Within HSE06, the neutral V(Te) defect (site 3 of 5) in Cu4GaTe5 in Cm, #8 (30-atom supercell) is found to have a DOS within ~0.4 eV of E_F of 0.476 states/eV per atom.